Computed values

- gas-phase dissociative ionization e⁻ + VCl3(NHMe) → VCl2(NHMe)⁺ + Cl + 2 e⁻: ωB97M-V//ωB97X-D3(BJ) (remark: not checked against measurements; the double hybrid and the other functionals disagree) thermochemical threshold energy at 0 K 11.59 eV
- electron-attachment-induced cleavage of vapor-phase ScCl2Br into neutral ScCl2 and the atomic bromine anion: CCSD(T)//ωB97X-D3(BJ) (remark: not checked against measurements) thermochemical threshold energy at 0 K 1.51 eV
- gas-phase ion-pair formation e⁻ + BH3(PMe3) → BH2(PMe3)⁺ + H⁻ + e⁻: r²SCAN-D4//ωB97X-D3(BJ) (remark: not checked against measurements) thermochemical threshold energy at 0 K 9.09 eV
- electron-attachment-induced cleavage of vapor-phase CHF3 into neutral CF3 and the atomic hydrogen anion: ωB97M-V//ωB97X-D3(BJ) (remark: not checked against measurements) thermochemical threshold energy at 0 K 3.77 eV
- appearance of O⁺ from gaseous InOI under electron impact (co-products: InI + 2 e⁻): PBE0-D3(BJ)//ωB97X-D3(BJ) (remark: not checked against measurements) thermochemical threshold energy at 0 K 16.04 eV
- gas-phase dissociative ionization e⁻ + ZrCl3(OEt) → ZrCl3⁺ + OEt + 2 e⁻: B2GP-PLYP-D3(BJ)//ωB97X-D3(BJ) (remark: not checked against measurements; a structure keeps a stray imaginary mode) thermochemical threshold energy at 0 K 12.96 eV
- dissociative ionization of gas-phase GeCl2(C2H4) by electron impact to give GeCl(C2H4)⁺ + Cl + 2e⁻: CCSD(T)//ωB97X-D3(BJ) (remark: not checked against measurements) thermochemical threshold energy at 0 K 10.72 eV
- the gas-phase ion-pair formation e⁻ + MoBr2(CO) → MoBr2⁻ + CO⁺ + e⁻: CCSD(T)//ωB97X-D3(BJ) (remark: not checked against measurements) thermochemical threshold energy at 0 K 12.34 eV